Calculated properties

formula, symmetry, case, theory, remark, result
amorphous In-Ga-Zn-O (In:Ga:Zn = 2:1:3), -, "O atom (bonded to 1 In, 1 Ga and 1 Zn; 3.98 Å from the defect) at an O vacancy holding one H (charge -1; as H on metal; the missing O was bonded to 1 In and 2 Zn; nearest metals Zn at 1.2 Å, In at 1.8 Å, Zn at 2.0 Å, Zn at 3.2 Å and Zn at 3.3 Å)", r2SCAN, "not checked against measurements; a learned potential made the glass; it may ionize in a larger cell; metals trap two of the electrons, and in HSE06 such forms are almost never as stable as charge +1; without the cell's charged background, about 0.2 eV higher per unit of positive charge; with the core hole its sign may differ", O 1s XPS binding energy shift (initial-state approximation) referenced to the mean of all O sites in the defect-free film -0.03 eV; initial-state ΔBE(O 1s) vs. the same atom without the defect 0.01 eV
ZnTe, F-43m, "cleavage on the (111) plane, cut between atomic planes 2.65 Å apart, with Zn outermost on one side and Te on the other", r2SCAN, -, decohesion energy without relaxation at a separation of 1.05 Å beyond the equilibrium interplanar spacing 0.884 J m-2; decohesion energy without relaxation at a separation of 1.4 Å beyond the equilibrium interplanar spacing 1.174 J m-2; decohesion energy without relaxation at a separation of 1.9 Å beyond the equilibrium interplanar spacing 1.478 J m-2; decohesion energy without relaxation at a separation of 2.6 Å beyond the equilibrium interplanar spacing 1.701 J m-2; decohesion energy without relaxation at a separation of 3.6 Å beyond the equilibrium interplanar spacing 1.817 J m-2
bixbyite Y2O3, -, "Fe_Y, charge 0, spin 5/2, on the Y site with 6 O at a mean 2.28 Å, about S6 symmetry, nucleus: Y with 6 O at 2.25 to 2.32 Å, 3.44 Å from the atom with the most spin, mean of 6 alike", HSE06, -, spin density integrated over the atom's Voronoi cell 0.001 electrons; p-orbital spin population in the atom's PAW sphere 0.002 electrons; d-projected spin magnetization within the atom's PAW sphere -0.001 electrons
TaN, Fm-3m, "free-standing 0.38 nm thick (111) film, 3 atomic layers, both faces Ta-terminated, 300 K, current along [10-1]", r2SCAN, not checked against measurements, G_ball/W 5.59 G₀/nm; specific ballistic conductance G_b/A 1.14 ×10¹⁵ S/m²; specific ballistic conductance (G/A) divided by its bulk value 0.691; electrical conductivity normalized to the bulk value for the same constant relaxation time 0.446